DFT results

When Cu<sub>2</sub>Co<sub>3</sub>O<sub>4</sub> [R-3m, #166] is calculated with r2SCAN+U, the V/N is 11 Å3/atom.
When the (120) surface of YReN3 [Pnma] is calculated with r²SCAN, the γ<sub>surf</sub> is 1.3 J/m2.
When Na<sub>2</sub>BeSiO<sub>4</sub> [I-4, #82] is calculated with r²SCAN, the net magnetization is 0.0 μB/atom.
When the (311) facet of KBaTaReO<sub>6</sub> [F-43m, #216] is calculated with r²SCAN, the γ<sub>surf</sub> is 1.5 J/m2.
We ran r²SCAN on the (101) facet of Bi<sub>2</sub>UO<sub>6</sub> [P2<sub>1</sub>/c, #14] and found that its γ<sub>surf</sub> is 0.7 J/m2.
We ran diffusion Monte Carlo on cohesion (with LDA's fixed nodes) on rock-salt BaS and found that its DMC atomization energy per atom is 4.84 eV per atom. Measurements on BaS (Fm-3m) find a cohesive energy of 4.7 eV per atom (from formation heats).
We ran r2SCAN+rVV10 on Bi<sub>2</sub>ZnZrO<sub>6</sub> [Pba2, #32] and found that its net magnetization is 0.0 μB/atom.
When Ti<sub>6</sub>CrTe [Pm-3, #200] is calculated with r²SCAN, the net magnetization is 0.0 μB/atom.
We ran r²SCAN on ScTiN<sub>2</sub> [P4/mmm, #123] and found that its net magnetization is 0.0 μB/atom.
We ran r2SCAN+rVV10 on ThTe2I2 [C2/m] and found that its formation energy is -1.2 eV per atom.
When GaNbO3 [P-1] is calculated with r²SCAN (remark: the magnetic order is undecided), the maximum magnetic moment on an individual atom is 0.42 Bohr magnetons, the saturation magnetisation μ_0M_s is 0.00 T and the Fermi-level spin polarization magnitude is 0.00 %.
We ran r²SCAN on Zr2RuO6 [P21/c] and found that its maximum magnetic moment on an individual atom is 1.08 Bohr magnetons, its saturation magnetisation μ_0M_s is 0.00 T and its energy gain of the FM state over the most stable alternative spin configuration is -17 meV per magnetic atom.
When the (0001) facet of V<sub>3</sub>Tc<sub>3</sub>MnRu [R3m, #160] is calculated with r2SCAN+rVV10, the γ<sub>surf</sub> is 3.3 J/m2.
We ran r²SCAN on dolomite-type SrMg(CO<sub>3</sub>)<sub>2</sub> and found that its V/N is 11 Å3/atom.
When CuAlSn<sub>2</sub>P<sub>4</sub> [I-42m, #121] is calculated with r2SCAN+rVV10, the density is 4.30 g/cm³ and the crystal binding energy relative to isolated atoms is 3.90 eV per atom.
When Hf<sub>2</sub>S<sub>5</sub> [P-1, #2] is calculated with r2SCAN+rVV10, the V/N is 23 Å3/atom.
When Ba<sub>2</sub>CuO<sub>2</sub>(BO<sub>3</sub>) [C2/m, #12] is calculated with r²SCAN, the density is 4.82 g/cm³, the energy relative to competing phases is 40 meV/atom and the crystal binding energy relative to isolated atoms is 5.52 eV per atom.
We ran r²SCAN on Be<sub>15</sub>SiB<sub>2</sub>C<sub>6</sub> [P-4m2, #115] and found that its density is 2.47 g/cm³, its energy relative to competing phases is 40 meV/atom and its crystal binding energy relative to isolated atoms is 5.18 eV per atom.
When Zn<sub>2</sub>InCrS<sub>5</sub> [Pm, #6] is calculated with r2SCAN+rVV10, the V/N is 21 Å3/atom.
When Ga<sub>2</sub>RuOS<sub>2</sub> [Pc, #7] is calculated with r2SCAN+rVV10, the theoretical bandgap energy is 0.0 eV.
We ran HSE06 on HLi2Mn2N6YZr2 [Cm] and found that its theoretical bandgap energy is 2.3 eV.
When Al2IrO5 [P-1] is calculated with r²SCAN, the V/N is 10 Å3/atom.
When In<sub>2</sub>SiO<sub>3</sub> [Cmc2<sub>1</sub>, #36] is calculated with r2SCAN+rVV10, the formation energy is -2.0 eV per atom.
We ran r²SCAN on Mn<sub>2</sub>Fe<sub>2</sub>AlB<sub>4</sub> [Immm, #71] and found that its V/N is 9 Å3/atom.
When VO(AsO<sub>4</sub>) [Cc, #9] is calculated with r²SCAN, the modulus of rigidity is 19 GPa and the Young's modulus E is 46 GPa.
We ran derived from DFT (r2SCAN) on BaV<sub>2</sub>O<sub>2</sub>F<sub>8</sub> [P-1, #2] and found that its starting DFT (r2SCAN) gap for G0W0 is 3.92 eV.
When Al<sub>2</sub>IrO<sub>6</sub> [P4<sub>2</sub>/mnm, #136] is calculated with r²SCAN, the maximum magnetic moment on an individual atom is 0.34 Bohr magnetons, the saturation magnetisation μ_0M_s is 0.00 T and the energy gain of the FM state over the most stable alternative spin configuration is -13 meV per magnetic atom.
We ran r²SCAN on the (201) surface of Be2BCN [Pmmn] and found that its ionization potential is 4.3 eV.
We ran r²SCAN on Sr5Ni2Pd11 [P-6m2] and found that its formation energy is -0.5 eV per atom.
We ran HSE06 on Na<sub>2</sub>MnCr<sub>2</sub>Se<sub>6</sub> [C2/m, #12] and found that its theoretical bandgap energy is 0.3 eV.
When TiGeMoO<sub>6</sub> [C2/m, #12] is calculated with r2SCAN+U, the formation energy is -2.2 eV per atom.
When In2MoO5 [Immm] is calculated with r2SCAN+U, the net magnetization is 0.0 μB/atom.